DFT results

When Bi2Ni2O5 (#18) is calculated with r²SCAN+U+rVV10, the E_form is -1.19 eV atom⁻¹.
We ran r²SCAN+U+rVV10 on BiMnF6 (P21/c) and found that its E_form is -2.68 eV atom⁻¹.
We ran r²SCAN+rVV10 on MgNiPtS4Zn (#129) and found that its E_form is -0.75 eV atom⁻¹.
We ran r2SCAN meta-GGA on indium (#166) and found that its E_form is 0.00 eV atom⁻¹.
We ran r²SCAN+U on NiO5Zr2 (#65) and found that its E_form is -3.12 eV atom⁻¹.
When As2CaS6Si (#5) is calculated with r2SCAN meta-GGA, the E_form is -0.80 eV atom⁻¹.
We ran HSE06+D3 on C28H2O10N28S4 (#12) and found that its E_form is 0.15 eV atom⁻¹.
When BGaMnO5 (#14) is calculated with r²SCAN+U, the E_form is -2.17 eV atom⁻¹.
When BaGa2Ge2Li2 (#166) is calculated with r2SCAN meta-GGA, the E_form is -0.52 eV atom⁻¹.
We ran r2SCAN meta-GGA on AlMg2Rh5V2 (#166) and found that its E_form is -0.62 eV atom⁻¹.
When AuBaGaSe3 (#43) is calculated with r²SCAN+rVV10, the E_form is -1.15 eV atom⁻¹.
When NbMoO4 (I41md) is calculated with r²SCAN+U, the E_form is -2.59 eV atom⁻¹.
We ran HSE06 hybrid DFT on AsCs3F9InMn3 (#21) and found that its E_form is -2.52 eV atom⁻¹.
We ran r2SCAN meta-GGA on O3Rh4 (#155) (NSP calculation) and found that its E_form is -0.50 eV atom⁻¹.
We ran r²SCAN+rVV10 on Bi2SO5 (Pc) and found that its E_form is -1.47 eV atom⁻¹.
When BS3Sr (#15) (NSP calculation) is calculated with r2SCAN meta-GGA, the E_form is -1.22 eV atom⁻¹.
We ran r2SCAN meta-GGA on SrCrSi (P4/nmm) and found that its E_form is -0.28 eV atom⁻¹.
We ran r2SCAN meta-GGA on InTaV2 (#123) and found that its E_form is -0.10 eV atom⁻¹.
When GaV4S8 (F-43m) is calculated with r2SCAN meta-GGA, the E_form is -1.14 eV atom⁻¹.
We ran r2SCAN meta-GGA on MgPd3Au (C2/c) and found that its E_form is -0.43 eV atom⁻¹.
We ran r2SCAN meta-GGA on CHf2Ta (#11) and found that its E_form is -0.51 eV atom⁻¹.
We ran r2SCAN meta-GGA on F7PdScZn (#2) and found that its E_form is -2.88 eV atom⁻¹.
When SrIrAs (I41md) is calculated with r2SCAN meta-GGA, the E_form is -0.82 eV atom⁻¹.
We ran r2SCAN meta-GGA on CrNiV2 (#131) and found that its E_form is -0.09 eV atom⁻¹.
We ran r2SCAN meta-GGA on Cs2HgSn (#120) and found that its E_form is -0.28 eV atom⁻¹.
When RuIrTaSe6 (P-31c) is calculated with r²SCAN+rVV10, the E_form is -0.45 eV atom⁻¹.
We ran r²SCAN+rVV10 on GaSbO4 (I41md) and found that its E_form is -1.87 eV atom⁻¹.
We ran r2SCAN meta-GGA on CoHf2LaN4 (#12) and found that its E_form is -1.35 eV atom⁻¹.
We ran r²SCAN+rVV10 on As2Se5Zr (#164) and found that its E_form is -0.65 eV atom⁻¹.
When BaPd2Si2 (#15) (NSP calculation) is calculated with r2SCAN meta-GGA, the E_form is -0.77 eV atom⁻¹.
We ran r2SCAN meta-GGA on B2BeC2 (#26) and found that its E_form is -0.14 eV atom⁻¹.
When Al2Cu2O5 (#12) is calculated with r2SCAN meta-GGA, the E_form is -2.09 eV atom⁻¹.